* Cs4Au4I7Br5 (space group Cmm2): DFT-r2SCAN mean shortest distance from I to any other atom 2.699 angstrom